Relaxed structures from a DFT study of the aqueous cleavage of the Si-N bond of Si(OH)3-NHSi(CH3)3 (a cluster model of SiCN) by HF with H3O⁺; 3 further explicit waters, its parts already together

They can include metastable forms and fragments. Learned potentials proposed many of the starting structures.

The reactants' complex (3 C, 1 F, 23 H, 1 N, 7 O and 2 Si atoms, charge +1, singlet), relaxed in B3LYP-D4 in a continuum of water:
37
pbc="F F F"
C 1.977 2.132 1.288
Si 1.346 1.672 -0.394
C 0.594 3.067 -1.355
C 2.579 0.706 -1.391
N -0.025 0.445 -0.112
Si -1.342 0.675 1.106
O -1.537 2.282 1.164
O -2.671 -0.056 0.55
O -0.791 0.091 2.513
F -2.642 -2.638 0.527
O -0.814 -2.603 2.456
O -1.209 -0.505 -2.579
O 0.979 -2.23 0.432
O -0.989 -2.759 -1.205
H 1.224 2.679 1.874
H 2.277 1.233 1.851
H 2.864 2.778 1.181
H 1.382 3.785 -1.636
H 0.13 2.693 -2.283
H -0.169 3.601 -0.772
H 2.962 -0.158 -0.826
H 3.434 1.35 -1.656
H 2.127 0.338 -2.327
H -0.464 0.254 -1.038
H -2.237 2.682 1.701
H -2.733 -1.055 0.554
H -0.78 -0.897 2.633
H -1.77 -2.735 -0.459
H -0.916 -3.191 3.22
H 0.439 -0.461 0.118
H -1.577 -2.777 1.85
H -2.115 -0.242 -2.809
H -0.706 -0.46 -3.409
H 1.862 -2.63 0.417
H 0.548 -2.499 1.278
H -0.137 -2.623 -0.678
H -1.096 -1.943 -1.784

The products' complex (3 C, 1 F, 23 H, 1 N, 7 O and 2 Si atoms, charge +1, singlet), relaxed in B3LYP-D4 in a continuum of water:
37
pbc="F F F"
C 2.273 1.007 -2.263
Si 1.031 -0.322 -1.906
C 0.792 -1.523 -3.298
C 1.24 -1.129 -0.251
N -0.588 0.574 -1.78
Si -1.661 1.423 1.723
O -0.564 2.046 0.703
O -3.033 1.102 0.928
O -1.083 0.162 2.578
F -2.034 2.54 2.818
O -2.691 -1.056 -0.664
O 1.951 2.183 1.468
O -1.675 -2.282 1.602
O 1.598 0.251 3.364
H 3.279 0.565 -2.358
H 2.301 1.75 -1.45
H 2.037 1.526 -3.206
H 1.711 -2.114 -3.448
H 0.565 -0.999 -4.241
H -0.031 -2.222 -3.079
H 2.204 -1.662 -0.216
H 0.438 -1.861 -0.068
H 1.227 -0.386 0.56
H -0.843 1.063 -2.647
H -0.568 1.28 -1.017
H -3.032 0.339 0.293
H -1.274 -0.761 2.26
H -3.427 -1.502 -1.11
H 1.669 0.522 4.292
H -1.372 -0.069 -1.544
H -2.374 -1.671 0.038
H 0.399 2.132 0.984
H 2.17 3.038 1.869
H -0.909 -2.871 1.504
H -2.306 -2.774 2.153
H 1.946 1.535 2.218
H 0.634 0.169 3.192

An intermediate (3 C, 1 F, 23 H, 1 N, 7 O and 2 Si atoms, charge +1, singlet), relaxed in B3LYP-D4 in a continuum of water:
37
pbc="F F F"
C -0.796 1.737 2.784
Si -0.692 0.241 1.685
C -2.322 -0.094 0.849
C -0.08 -1.275 2.566
N 0.453 0.677 0.311
Si 2.377 0.396 0.381
O 2.08 -1.24 0.164
O 2.363 1.1 1.887
O 2.487 1.369 -0.986
F 4.071 0.142 0.418
O -3.137 -0.043 -2.638
O 0.749 1.286 -3.066
O -0.685 -0.82 -2.977
O 0.069 -2.447 -1.164
H 0.153 1.933 3.303
H -1.579 1.577 3.544
H -1.07 2.633 2.203
H -2.674 0.792 0.294
H -3.087 -0.353 1.599
H -2.236 -0.938 0.145
H 0.919 -1.128 3.002
H -0.045 -2.143 1.891
H -0.782 -1.508 3.384
H 0.321 1.678 0.122
H 2.878 -1.79 0.13
H 3.233 1.163 2.307
H 3.391 1.497 -1.312
H -3.769 -0.569 -3.154
H -3.425 -0.136 -1.715
H -0.388 -1.457 -2.219
H 0.113 0.223 -0.544
H 1.415 1.334 -2.333
H 1.26 1.327 -3.889
H -1.646 -0.53 -2.817
H -0.084 0.02 -2.993
H -0.641 -2.616 -0.525
H 0.806 -2.041 -0.639

An intermediate (3 C, 1 F, 23 H, 1 N, 7 O and 2 Si atoms, charge +1, singlet), relaxed in B3LYP-D4 in a continuum of water:
37
pbc="F F F"
C -1.131 0.993 2.711
Si -0.804 -0.644 1.889
C -2.309 -1.734 1.89
C 0.691 -1.48 2.604
N -0.508 -0.201 0.118
Si 0.683 -1.179 -1.033
O -0.147 -2.552 -0.62
O 1.961 -0.543 -0.175
O 0.103 -0.226 -2.348
F 1.695 -1.999 -2.117
O -0.116 3.22 -0.092
O 0.817 -0.636 -4.781
O -0.965 1.986 -2.295
O 2.137 2.023 0.853
H -0.248 1.649 2.647
H -1.369 0.843 3.777
H -1.982 1.512 2.24
H -3.158 -1.236 1.393
H -2.606 -1.949 2.93
H -2.119 -2.69 1.382
H 1.567 -0.814 2.604
H 0.949 -2.402 2.062
H 0.466 -1.749 3.65
H -0.231 0.787 0.098
H 0.162 -3.362 -1.052
H 2.837 -0.83 -0.476
H 0.426 -0.407 -3.302
H -0.744 3.173 0.645
H 0.725 2.827 0.259
H -0.679 2.471 -1.464
H -1.433 -0.203 -0.331
H 1.704 -1.025 -4.857
H 0.865 0.197 -5.278
H -0.397 0.737 -2.304
H -1.932 1.916 -2.245
H 2.958 2.42 0.524
H 2.132 1.106 0.492

An intermediate (3 C, 1 F, 23 H, 1 N, 7 O and 2 Si atoms, charge +1, singlet), relaxed in B3LYP-D4 in a continuum of water:
37
pbc="F F F"
C -1.124 0.989 2.712
Si -0.804 -0.651 1.891
C -2.319 -1.728 1.88
C 0.679 -1.499 2.615
N -0.495 -0.208 0.122
Si 0.702 -1.188 -1.02
O -0.133 -2.559 -0.615
O 1.975 -0.553 -0.152
O 0.134 -0.234 -2.339
F 1.723 -2.008 -2.095
O -0.106 3.219 -0.095
O 0.853 -0.664 -4.765
O -0.946 1.975 -2.296
O 2.149 2.024 0.852
H -0.235 1.638 2.654
H -1.369 0.841 3.776
H -1.968 1.515 2.236
H -3.16 -1.221 1.379
H -2.623 -1.946 2.916
H -2.133 -2.684 1.368
H 1.559 -0.84 2.625
H 0.934 -2.422 2.073
H 0.443 -1.769 3.659
H -0.214 0.78 0.105
H 0.178 -3.37 -1.044
H 2.853 -0.838 -0.449
H 0.455 -0.419 -3.293
H -0.736 3.164 0.641
H 0.735 2.827 0.257
H -0.663 2.464 -1.467
H -1.416 -0.206 -0.333
H 1.808 -0.553 -4.907
H 0.434 -0.024 -5.363
H -0.369 0.725 -2.299
H -1.912 1.899 -2.245
H 2.969 2.418 0.518
H 2.143 1.104 0.499
